Calculated properties

compound; symmetry; functional; shear modulus [GPa]; Young's modulus [GPa]; Poisson ratio; density [g/cm³]; hydrostatic bulk modulus [GPa]; universal anisotropy index
GaPd6Sr2P; R-3m, No. 166; DFT-r2SCAN; 24.9; 68.8; 0.38; 7.47; 95.5; 1.3